Computed values

According to r²SCAN, Mg2GaSn3 (P4/mmm) has an average Bader charge of Mg of 1.48 e, an average Bader charge of Ga of -0.18 e and an average Bader charge of Sn of -0.92 e.